Simulation summary

CH$_{2}$CHCHCCH$_{2}$(ads) → CH$_{2}$CCHCCH$_{2}$(ads) + H(ads) on Al/Cu-terminated η2-CuAl(001) in the b < c < a axis setting by rev-vdW-DF2 → C-H bond length in the transition state (breaking bond) 1.65 Å, absolute value of the transition-state imaginary frequency, frozen slab 988 cm-1, q$_{ads}$(TS), net Bader charge -2.68 e, ZPE correction to the forward barrier -0.22 eV
surface reaction CH$_{2}$* + O* ⟶ CH* + OH* on the Rh(100) slab by rev-vdW-DF2 → C-H bond length in the transition state (breaking bond) 1.31 Å, TS H···O distance (bond formation) 1.31 Å, absolute value of the transition-state imaginary frequency, frozen slab 1386 cm-1, q$_{ads}$(TS), net Bader charge -0.79 e, ZPE correction to the forward barrier -0.03 eV
reaction Ir(EtCp)(chd)* + O* → Ir(cyclo[CH2CHCHCHCHCH])(EtCp)* + OH* on Ir(211) precovered with 7.7 O per nm², 1.82 nm² cell, chd: 1,3-cyclohexadiene by rev-vdW-DF2 → C-H bond length in the transition state (breaking bond) 1.23 Å, TS H···O distance (bond formation) 1.38 Å, absolute value of the transition-state imaginary frequency, frozen slab 771 cm-1, q$_{ads}$(TS), net Bader charge -0.17 e, ZPE correction to the forward barrier -0.05 eV
cyclo[CCH$_{2}$CH$_{2}$CHCHCH$_{2}$CH$_{2}$CH]* dissociating to cyclo[CCH$_{2}$CHCHCHCH$_{2}$CH$_{2}$CH]* + H* on the θ-phase CuAl$_{2}$(101) surface with Al/Cu termination by rev-vdW-DF2 → C-H bond length in the transition state (breaking bond) 1.61 Å, absolute value of the transition-state imaginary frequency, frozen slab 889 cm-1, q$_{ads}$(TS), net Bader charge -1.50 e, ZPE correction to the forward barrier -0.19 eV
reaction Ru(tmm)(CO)3* → Ru(CH2C(CH)CH2)(CO)3* + H* on Al/Ru-terminated RuAl(110), tmm: trimethylenemethane by rev-vdW-DF2 → C-H bond length in the transition state (breaking bond) 1.58 Å, absolute value of the transition-state imaginary frequency, frozen slab 802 cm-1, q$_{ads}$(TS), net Bader charge -2.02 e, ZPE correction to the forward barrier -0.15 eV
the reaction chd* → cyclo[CH2CHCHCHCHCH]* + H* on Ru(0001) precovered with 2.0 CH2CHCHCH2 per nm², 1.02 nm² cell, chd: 1,3-cyclohexadiene by rev-vdW-DF2 (remark: the barrier may be too high, as the path starts above the reactants' lowest state) → C-H bond length in the transition state (breaking bond) 1.38 Å, absolute value of the transition-state imaginary frequency, frozen slab 501 cm-1, q$_{ads}$(TS), net Bader charge -0.51 e, ZPE correction to the forward barrier -0.13 eV
the reaction Ni(EtCp)* → Ni(cyclo[C(CHCH3)CHCHCHCH])* + H* on Ni/Si-terminated NiSi(010) (axes b < a < c) by rev-vdW-DF2 (remark: the barrier may be too low, as DFT didn't follow the whole path) → C-H bond length in the transition state (breaking bond) 1.73 Å, absolute value of the transition-state imaginary frequency, frozen slab 626 cm-1, q$_{ads}$(TS), net Bader charge -0.98 e, ZPE correction to the forward barrier -0.20 eV
*CH$_{3}$C(CH$_{2}$)NCHCHN → *CH$_{2}$C(CH$_{2}$)NCHCHN + *H on NiAl(100) (Al-terminated) by rev-vdW-DF2 → C-H bond length in the transition state (breaking bond) 1.71 Å, absolute value of the transition-state imaginary frequency, frozen slab 755 cm-1, q$_{ads}$(TS), net Bader charge -3.29 e, ZPE correction to the forward barrier -0.14 eV
the reaction Mo((CH3)3CN)2Cl2* → Mo(CH3C(CH2)(CH3)N)((CH3)3CN)Cl2* + H* on Mo(110) precovered with 14.3 Al per nm², 1.75 nm² cell by rev-vdW-DF2 → C-H bond length in the transition state (breaking bond) 1.51 Å, absolute value of the transition-state imaginary frequency, frozen slab 1322 cm-1, q$_{ads}$(TS), net Bader charge -3.68 e, ZPE correction to the forward barrier -0.20 eV